Calculated properties

[r2SCAN+SOC] MgAlON (Pca21): r2SCAN gap with the coupling = 3.57 eV
[r2SCAN+rVV10] La6SiSb2Se3 (C2/m): states at the Fermi level per eV per atom of its element (La 5d) = 0.52, states at the Fermi level per eV per atom of its element (La 4f) = 0.079, states at the Fermi level per eV per atom of its element (Si 3p) = 0.11, states at the Fermi level per eV per atom of its element (Sb 5s) = 0.001, states at the Fermi level per eV per atom of its element (Sb 5p) = 0.085, states at the Fermi level per eV per atom of its element (Se 4p) = 0.049
[r2SCAN meta-GGA] Ti2PdZn5 (I4/mmm): states at the Fermi level per eV per atom of its element (Ti 3d) = 0.75, states at the Fermi level per eV per atom of its element (Pd 4d) = 0.14, states at the Fermi level per eV per atom of its element (Zn 3d) = 0.009
[r2SCAN+U] cobalt rhodium oxide (Fd-3m): mean spins with what they induce (Co) = 3 μB
[r2SCAN meta-GGA] NaYbF4 (P1): volume = 12 Å³ per atom
[r2SCAN meta-GGA] NaCe4S5 (I4/m): volume = 24 Å³ per atom
[r2SCAN+rVV10] Ca3AuSb2 (Pnma): electrons per atom (filled shells, Au 5d) = 9.8, band centre from the Fermi level (filled shells, Au 5d) = -5.50 eV, electrons per atom (filled shells, Sb 5s) = 1.8, band centre from the Fermi level (filled shells, Sb 5s) = -9.85 eV, electrons per atom (filled shells, Sb 5p) = 4.7, band centre from the Fermi level (filled shells, Sb 5p) = -2.78 eV
[r2SCAN meta-GGA] VCoPdPt (I-4m2): permittivity at 633 nm (ε1) = -4.7, permittivity at 633 nm (ε2) = 33
[r2SCAN meta-GGA] Ca2AgOsO6 (R3): states at the Fermi level per eV per atom of its element (Ag 4d) = 0.13, states at the Fermi level per eV per atom of its element (Ca 3d) = 0.072, states at the Fermi level per eV per atom of its element (Os 5d) = 1.74, states at the Fermi level per eV per atom of its element (O 2p) = 0.29
[r2SCAN meta-GGA] Ti2RhPdAl2 (P-6m2): field gradient Vzz (Pd) = 7.62 ×10²¹ V/m², field gradient's asymmetry (Pd) = 0.00, quadrupole coupling size (Pd) = 122 MHz, highest NQR line (Pd) = 36.5 MHz
[r2SCAN+U] K2RaMnV2O8 (P-3m1): mean spins with what they induce (Mn) = 5 μB
[r2SCAN+rVV10 shifted to the HSE06 gap] RbBeScSe3 (P21/m): theoretical onset above band gap = 0.43 eV, onset of direct absorption at 10 per μm = 3.04 eV, direct absorption at 589 nm = 0.00 per μm, efficiency of an ideal solar cell 0.5 μm thick by direct absorption = 4.5 %